First-principles data

We ran transition-state theory on rev-vdW-DF2//r2SCAN+rVV10 on the reaction O-H* + HfCl4 → O-HfCl3* + HCl on amorphous InGaZnO4 surface with an OH density of 6.9 nm⁻² (1.16 nm² surface unit cell, gas-phase pressure of 10 Pa) (remark: this method missed its lab check on sticking probabilities; includes a rearrangement of the surface; one patch of a glass that a learned potential made; the adsorbed molecule has a nearly broken bond; the slab has a lower form) and found that its Ea(from adsorbed state, 250 °C) in the Arrhenius rate law is 1.27 eV and its log10 of the rate constant from the adsorbed state in s⁻¹ at 250 °C is 0.6.

When the reaction imidazole → C3H3N2* + H* (by C-H scission) on bare Cu(111) (0.88 nm² cell, gas at 10 Pa) is calculated with transition-state theory on r2SCAN+rVV10 (remark: this method missed its lab check on sticking probabilities), the Ea(from adsorbed state, 250 °C) in the Arrhenius rate law is 0.90 eV, the log10 of the prefactor of the reaction from the adsorbed state in s⁻¹ at 250 °C is 12.5, the log10 of the rate constant from the adsorbed state in s⁻¹ at 250 °C is 3.8, the log10 of the reverse rate constant in s⁻¹ at 250 °C is 3.3 and the log10 of the reaction probability at 250 °C is -3.9.

We ran transition-state theory on r2SCAN+rVV10 on the reaction RuO4 → RuO4* (in which the surface's Si-N bond parts) at a full inhibitor layer of CF3COOH (bound by CF3COOH + NH2* → C2O2F3* + NH3; 3.4 per nm²) on non-crystalline Si3N4 with 4.3 surface NH2 and 4.3 surface NH per square nanometer (1.16 nm² surface unit cell, gas-phase pressure of 10 Pa) (remark: not checked against measurements; from a constrained structure, not a true saddle; its edge-sharing tetrahedra may be unusually reactive; one patch of a glass that a learned potential made; the slab has a lower form; with estimated vibrations) and found that its Ea(from adsorbed state, 250 °C) in the Arrhenius rate law is 3.55 eV, its log10 of the prefactor of the reaction from the adsorbed state in s⁻¹ at 250 °C is 12.3, its log10 of the rate constant from the adsorbed state in s⁻¹ at 250 °C is -21.9 and its log10 of the reaction probability at 250 °C is -32.5.

We ran transition-state theory on rev-vdW-DF2//r2SCAN+rVV10 on the reaction MoF6 → MoF5* + F* at a full inhibitor layer of trimethoxy(propyl)silane (bound by Si(nPr)(OMe)3 + H* → SiC5H13O2* + CH4O; 2.8 per nm²), less one molecule per cell, on amorphous SiO2 surface with an OH density of 4.1 nm⁻² (1.45 nm² surface unit cell, gas-phase pressure of 10 Pa) (remark: not checked against measurements; an unconfirmed saddle; one patch of a glass that a learned potential made; the slab has a lower form; with estimated vibrations) and found that its Ea(from adsorbed state, 400 °C) in the Arrhenius rate law is 0.78 eV, its log10 of the rate constant from the adsorbed state in s⁻¹ at 400 °C is 5.2 and its log10 of the one-way (forward) rate per site in s⁻¹ at 400 °C, with no reverse reaction is -3.7.

We ran transition-state theory on optB88-vdW//r2SCAN+rVV10 on the reaction O-H* + AlMe3 → O-AlMe2* + CH4 (AlMe3 = trimethylaluminium) at a full inhibitor layer of aniline (bound by aniline + OH* → C6H6N* + H2O; 4.5 per nm²) on amorphous Al2O3 surface with an OH density of 7.2 nm⁻² (1.11 nm² surface unit cell, gas-phase pressure of 10 Pa) (remark: not checked against measurements; one patch of a glass that a learned potential made; the slab has a lower form; with estimated vibrations) and found that its Ea(from adsorbed state, 250 °C) in the Arrhenius rate law is 1.11 eV, its log10 of the rate constant from the adsorbed state in s⁻¹ at 250 °C is 2.4, its log10 of the reverse rate constant in s⁻¹ at 250 °C is -1.6 and its log10 of the reaction probability at 250 °C is -13.9.

We ran transition-state theory on HSE06-D3(BJ)//r2SCAN+rVV10 on the reaction C4H9O2* + H2 → C4H10O2 + H* at a full inhibitor layer of butanal (bound by butanal + H* → C4H9O*; 3.0 per nm²) on hydroxylated ZrO2(-111) in the monoclinic phase, with 4.5 bridging OH/nm² (1.33 nm² surface unit cell, gas-phase pressure of 10 Pa) (remark: r2SCAN+rVV10 missed its lab check on layers' densities and losses; the reference surface relaxed to a lower form) and found that its Ea(from adsorbed state, 250 °C) in the Arrhenius rate law is 1.25 eV, its log10 of the rate constant from the adsorbed state in s⁻¹ at 250 °C is -1.2, its log10 of the reverse rate constant in s⁻¹ at 250 °C is 11.2, its Arrhenius activation energy for desorption of the gaseous product at 250 °C is 1.53 eV, its log10 k in s⁻¹ for the product desorption step at 250 °C is 3.6 and its log10 of the reaction probability at 250 °C is -21.9.

We ran transition-state theory on r2SCAN+rVV10 on the reaction MoCl5 → MoCl4* + Cl* at a full inhibitor layer of hexanethiol (bound by HexSH → C6H13S* + ½ H2; 6.1 per nm²) on bare W(110) (1.48 nm² cell, gas at 10 Pa) (remark: not checked against measurements; each molecule is taken to wait as the bound ion; from a constrained structure, not a true saddle; the adsorbed precursor is ionized, so this holds only at about one per cell; the inhibitors move aside, over an unknown barrier; the top may be a constrained point on the way into the layer; with estimated vibrations) and found that its Ea(from adsorbed state, 400 °C) in the Arrhenius rate law is 3.54 eV, its log10 of the prefactor of the reaction from the adsorbed state in s⁻¹ at 400 °C is 12.2 and its log10 of the rate constant from the adsorbed state in s⁻¹ at 400 °C is -14.4.

We ran transition-state theory on rev-vdW-DF2//r2SCAN+rVV10 on the reaction pyrrole → NC4H4* + H* (by N-H scission, with the H going to the surface's N) on clean (100) surface of TiN (1.16 nm² surface unit cell, gas-phase pressure of 10 Pa) (remark: this method missed its lab check on sticking probabilities) and found that its Ea(from adsorbed state, 250 °C) in the Arrhenius rate law is 0.45 eV, its log10 of the rate constant from the adsorbed state in s⁻¹ at 250 °C is 8.2, its log10 of the reverse rate constant in s⁻¹ at 250 °C is 11.4 and its log10 of the one-way (forward) rate per site in s⁻¹ at 250 °C, with no reverse reaction is 2.0.

When the reaction OH* + aniline → NHPh* + H2O on a-MoO3 surface (4.1 OH nm⁻²) representing the native oxide of molybdenum (1.46 nm² surface unit cell, gas-phase pressure of 10 Pa) is calculated with transition-state theory on r2SCAN+rVV10 (remark: this method missed its lab check on sticking probabilities; an electron probably moves on adsorption; an upper limit; one patch of a glass that a learned potential made; the adsorbed molecule is an ion; with estimated vibrations), the Ea(from adsorbed state, 250 °C) in the Arrhenius rate law is 1.41 eV, the log10 of the prefactor of the reaction from the adsorbed state in s⁻¹ at 250 °C is 11.8 and the log10 of the rate constant from the adsorbed state in s⁻¹ at 250 °C is -1.7.

When the reaction Hf(NMe2)4 → Hf(NMe2)3* + NMe2* (Hf(NMe2)4 = tetrakis(dimethylamido)hafnium) at a full inhibitor layer of (dimethylamino)trimethylsilane (bound by SiMe3(NMe2) → SiC3H9* + C2H6N*; 1.3 per nm²), less one molecule per cell, on bare C54-TiSi2(001) slab (1.57 nm² surface unit cell, gas-phase pressure of 10 Pa) is calculated with transition-state theory on optB88-vdW//r2SCAN+rVV10 (remark: not checked against measurements; the slab has a lower form; with estimated vibrations), the Ea(from adsorbed state, 250 °C) in the Arrhenius rate law is 0.18 eV, the log10 of the rate constant from the adsorbed state in s⁻¹ at 250 °C is 11.3, the log10 of the reverse rate constant in s⁻¹ at 250 °C is 8.2 and the log10 of the one-way (forward) rate per site in s⁻¹ at 250 °C, with no reverse reaction is 4.1.

When the reaction [C2H4O]H* + MoO2Cl2 → [C2H4O]MoO2Cl* + HCl at a full inhibitor layer of ethanol (bound by EtOH → C2H5O* + ½ H2; 4.2 per nm²) on bare Pt(111) surface (1.67 nm² surface unit cell, gas-phase pressure of 10 Pa) is calculated with transition-state theory on optB88-vdW//r2SCAN+rVV10 (remark: not checked against measurements; an unconfirmed saddle; the reference layer relaxed to a lower form; with estimated vibrations), the Ea(from adsorbed state, 400 °C) in the Arrhenius rate law is 0.41 eV, the log10 of the rate constant from the adsorbed state in s⁻¹ at 400 °C is 10.2, the log10 of the reverse rate constant in s⁻¹ at 400 °C is 11.2 and the log10 of the reaction probability at 400 °C is -3.7.

We ran transition-state theory on ωB97M-V//r2SCAN+rVV10 on the reaction Mo(CO)6 → Mo(CO)5* + CO on amorphous Si2N2O with 1.7 NH2, 3.4 OH and 3.4 NH per nm² (1.18 nm² cell, gas at 10 Pa) (remark: r2SCAN+rVV10 missed its lab check on sticking probabilities; its edge-sharing tetrahedra may be unusually reactive; one patch of a glass that a learned potential made; the slab has a lower form) and found that its Ea(from adsorbed state, 250 °C) in the Arrhenius rate law is 1.21 eV, its log10 of the rate constant from the adsorbed state in s⁻¹ at 250 °C is 1.5, its log10 of the reverse rate constant in s⁻¹ at 250 °C is 7.6 and its log10 of the reaction probability at 250 °C is -9.9.